DFT results

[r2SCAN+SOC] Ba3MgY3Se8 (R-3m, No. 166), P-for-Se substitution (6-fold site), 1-in-16 replacement: near-Fermi-level density of states (DOS, window half-width ≈ 0.4 eV) = 0.165 states/eV per atom